The (010) surface of Fr2Tl3I5 [C2/m] (10.1 Å film) was studied in r2SCAN+D3(BJ)-ATM, where its electron affinity equals 1.58 eV.

Within r2SCAN+D4+SOC, substitutional Se on the Te site (Se_Te) in IST [P-3m1] (on 1 of 8 sublattice sites) is found to have a substitution energy of -0.21 eV.

Al substituting for B (site 3 of 4) in FeCo2NiB4 [Pm] (1 in 16) was studied in AM05 (remark: doubtful: it includes the strain energy of another functional's geometry), where its substitution energy equals 2.40 eV.

A neutral Se monovacancy (V_Se) (next to 1 Hf and 2 Zr) in a sheet of Hf2ZrS4Se2 (supercell of 27 atoms) was studied in r2SCAN, where its work function equals 4.91 eV.

Cu3AsS2Se2 [Fmm2] was studied in PBEsol, where its density of states within about 0.4 eV of the Fermi level equals 0.359 states/eV per atom.

Within HSE06, the (11-20) surface of Ag5Cu [P-3m1] (8.5 Å film) (remark: doubtful: it includes the strain energy of another functional's geometry) is found to have a surface energy of 0.89 J/m2.

A 2D sheet of YGaI4 [C2/m] (2L) was studied in HSE06 (remark: doubtful: the result may have an error that comes from the set-up or the analysis), where its electron effective mass equals 0.64 m_e.

Within BEEF-vdW, Ti2NiAu [P4mm] is found to have a density of states within about 0.2 eV of the Fermi level of 0.721 states/eV per atom and a mean Fermi velocity of 2.869 10⁵ m/s.

Within optB88-vdW, S substituting for C (6-fold site) in Nb2VCN2 [P3m1] (1 in 8) (remark: doubtful: it includes the strain energy of another functional's geometry) is found to have a substitution energy of 1.29 eV.

Substitutional Cu on the Ag site (Cu_Ag) in Ba4AgIn [P4/mmm] (on 1 of 4 sublattice sites) was studied in r2SCAN, where its substitution energy equals 0.70 eV.

Within PBEsol, a neutral Au monovacancy (V_Au) (next to 2 Au and 6 Sn) in AuCuSn2 [P-3m1] (36-site supercell, all Δμ = 0 relative to the elemental phases) is found to have a formation energy of 0.56 eV.

Within HSE06+D3(BJ), OsOCl2 [Immm] is found to have a density of states within about 0.4 eV of the Fermi level of 0.148 states/eV per atom.

Within r2SCAN+D3(BJ), the (100) surface of Mg3Zn2 [Immm] (8.8 Å film) is found to have a work function of 4.08 eV.

Within PBEsol, substitutional Sn on the Sb site (Sn_Sb) in Zr5Sb3As [P6_3/mcm] (on 1 of 12 sublattice sites) is found to have a density of states within about 0.4 eV of the Fermi level of 0.538 states/eV per atom.

Within r2SCAN, a neutral Mo monovacancy (V_Mo) (site 2 of 2) in Nb5Mo3 [P4/mmm] (niobium-rich, 32 atoms/cell) is found to have a formation energy of 2.65 eV.

ordered LaFeSi1.25Ge0.75 [Cm] was studied in HISS, where its calculated band gap equals 0.00 eV.

Within LDA, Ba4SSe3 [R-3m] is found to have a hole mass (harmonic mean over directions) of 0.461 m_e.

Within optB86b-vdW, a neutral N monovacancy (V_N) (site 2 of 6) in YSc4AlN6 [Pmm2] (48-site supercell, all Δμ = 0 relative to the elemental phases) (remark: doubtful: it includes the strain energy of another functional's geometry) is found to have a formation energy of 2.89 eV.

Pb substituting for Ga (site 4 of 4) in Ga4BNP4 [R3m] (1 in 12) was studied in MGGAC, where its net spin moment of the cell equals 0.953 μB and its largest spin moment on one atom equals 0.160 μB.

Within HSE06, filled skutterudite ThPt4Ge12 is found to have a density of states within about 0.4 eV of the Fermi level of 0.384 states/eV per atom.

Within HSE06, the (010) surface of CdZn2S3 [Cc] (17.6 Å film) is found to have a calculated smallest direct gap of 3.005 eV.

A neutral Mo monovacancy (V_Mo) (site 2 of 2) in TaMoCN [P3m1] (32-site supercell, all Δμ = 0 relative to the elemental phases) was studied in r2SCAN, where its formation energy equals 3.43 eV.

Within LDA, a (010) slab of ordered Mg0.5Cd0.5S [Pmc2_1] (14.1 Å thick) is found to have a calculated smallest direct gap of 2.026 eV.

Substitutional Br on the S site (Br_S) (site 4 of 4) in TaPt3S4Se4 [P3m1] (on 1 of 12 sublattice sites) was studied in r2SCAN+D3(BJ), where its substitution energy equals -0.05 eV.